We ran PET-OMat-S (machine-learned potential) on monoclinic Co3PdNi4 in Cm, no. 8 and found that its formation energy per atom is 0.0 eV/atom.

We ran revTPSS on monoclinic C6H6N2OTe2 in P21, no. 4 (remark: doubtful: it includes the strain energy of another functional's geometry) and found that its formation energy per atom is 0.1 eV/atom.